Computed values

gaseous IrO(OH)⁻ (doublet, anion of: hydroxooxoiridium) was studied in PBE0-D3(BJ)//ωB97X-D3(BJ), where its electronic energy of the S = 3/2 state relative to the S = 1/2 state equals 0.56 eV.
Within B2GP-PLYP-D3(BJ)//ωB97X-D3(BJ), gaseous HfCpCl⁻ (doublet, anion of: chloro(cyclopentadienyl)hafnium) is found to have an electronic energy of the S = 3/2 state relative to the S = 1/2 state of 0.44 eV.
gaseous W(OMe)3 (name: trimethoxotungsten) was studied in B2GP-PLYP-D3(BJ)//ωB97X-D3(BJ), where its electronic energy of the S = 3/2 state relative to the S = 1/2 state equals 0.26 eV.
gaseous TaCl(NMe2) (name: chloro(dimethylamido)tantalum) was studied in B2GP-PLYP-D3(BJ)//ωB97X-D3(BJ) (remark: a ground state's spin is unsure), where its electronic energy of the S = 3/2 state relative to the S = 1/2 state equals 0.04 eV.
Within PBE0-D3(BJ)//ωB97X-D3(BJ), gaseous Re(OH)4 (name: tetrahydroxorhenium) is found to have an electronic energy of the S = 3/2 state relative to the S = 1/2 state of 0.17 eV.
Within PBE0-D3(BJ)//ωB97X-D3(BJ), gaseous W(CO)2(N2)⁻ (doublet, anion of: dicarbonyl(dinitrogen)tungsten) is found to have an electronic energy of the S = 3/2 state relative to the S = 1/2 state of 0.50 eV.
Within PBE0-D3(BJ)//ωB97X-D3(BJ), gaseous RuHCl3⁻ (doublet, anion of: trichlorohydridoruthenium) (remark: a ground state's spin is unsure) is found to have an electronic energy of the S = 3/2 state relative to the S = 1/2 state of -0.01 eV.
gaseous PtCl4⁺ (doublet, rearranged, cation of: platinum tetrachloride) was studied in r²SCAN-D4//ωB97X-D3(BJ) (remark: a ground state's spin is unsure), where its electronic energy of the S = 3/2 state relative to the S = 1/2 state equals -0.35 eV.